{"formula": "Ba3PdPt", "sg": "C2/m", "xc": "DFT-r2SCAN", "elastic tensor component C46 [GPa]": 0.7}
{"formula": "tetragonal CoNiAl₂", "sg": "P4/mmm, #123", "xc": "DFT-r2SCAN", "elastic tensor component C11 [GPa]": 261, "elastic tensor component C12 [GPa]": 145, "elastic tensor component C13 [GPa]": 128, "elastic tensor component C33 [GPa]": 278, "elastic tensor component C44 [GPa]": 142, "elastic tensor component C66 [GPa]": 149}
{"formula": "triclinic AsTeS₂", "sg": "P1, #1", "xc": "r2SCAN+rVV10", "elastic tensor component C45 [GPa]": 1.0, "elastic tensor component C46 [GPa]": 1.6, "elastic tensor component C56 [GPa]": 2.3}
{"formula": "tetragonal ZrTaAl₆", "sg": "P4/mmm, #123", "xc": "DFT-r2SCAN", "elastic tensor component C11 [GPa]": 236, "elastic tensor component C12 [GPa]": 97.3, "elastic tensor component C13 [GPa]": 49.7, "elastic tensor component C33 [GPa]": 259, "elastic tensor component C44 [GPa]": 110, "elastic tensor component C66 [GPa]": 145}